[r²SCAN+U] monoclinic SrCaMnGaO₅ (C2): conduction-band effective mass along c = 0.38 m0, electron effective mass along [010] = 0.45 m0